Simulation summary

[PBEsol] Sn2GeSi in I-42d, neutral Ge vacancy, 32-atom cell, from the pure elements (remark: doubtful): formation energy = 1.62 eV
[PBEsol] UFe4Sn2 in P42/mnm (remark: doubtful): volume = 16.0 Å³ per atom
[PBEsol] LiNbSe3 in R-3 (remark: doubtful: the gap is so narrow that the bands may be inverted): hole mass (harmonic mean over directions) = 0.289 m_e
[HSE06] triclinic ZnCdMnNbO6 in P1, triclinic: bulk modulus = 145 GPa